Calculated properties

formula; symmetry; system; method; remark; highest zone-center phonon frequency [cm-1]
AuSnSb; P3m1; P = 3 GPa; HSE06; without LO-TO splitting; 138